First-principles data

Task: estimate the PBEsol + a Boltzmann size-effect model result for LiCu2Ge (Fm-3m) (orientation-averaged, single crystal, diffuse surface scattering (p = 0)) (remark: not checked against measurements; its bulk resistivity comes from a calculation that missed its lab check).
Answer: square-wire resistivity at 295 K and 5 nm linewidth 24.6 μΩ cm, square-wire resistivity at 295 K and 10 nm linewidth 15.6 μΩ cm, square-wire resistivity at 295 K and 20 nm linewidth 11.0 μΩ cm and square-wire resistivity at 295 K and 50 nm linewidth 8.30 μΩ cm

Q: What does r2SCAN + a Boltzmann size-effect model give for cubic Al3Zr (single-crystalline, (110) top surface, in-plane current with I ⟂ [001], specularity parameter p = 0 at all surfaces) (remark: not checked against measurements; its bulk resistivity comes from a calculation that missed its lab check)?
A: The square-wire resistivity at 295 K and 5 nm linewidth is 27.3 μΩ cm, the square-wire resistivity at 295 K and 10 nm linewidth is 18.6 μΩ cm and the square-wire resistivity at 295 K and 20 nm linewidth is 14.1 μΩ cm.

Q: What does r2SCAN + a Boltzmann size-effect model give for Mg2Cu3Si (P63/mmc) ((10-11) top surface, current in that plane and perpendicular to [-12-10], single crystal with fully diffuse surfaces) (remark: not checked against measurements; its bulk resistivity comes from a calculation that missed its lab check)?
A: The square-wire resistivity at 295 K and 5 nm linewidth is 24.3 μΩ cm, the square-wire resistivity at 295 K and 10 nm linewidth is 15.5 μΩ cm and the square-wire resistivity at 295 K and 20 nm linewidth is 10.7 μΩ cm.

Q: What does r2SCAN + a Boltzmann size-effect model give for V2B3 (Cmcm) ((111) top surface, current along [10-1], single crystal with fully diffuse surfaces) (remark: not checked against measurements; its bulk resistivity comes from a calculation that missed its lab check)?
A: The square-wire resistivity at 295 K and 5 nm linewidth is 25.6 μΩ cm, the square-wire resistivity at 295 K and 10 nm linewidth is 18.6 μΩ cm and the square-wire resistivity at 295 K and 20 nm linewidth is 15.0 μΩ cm.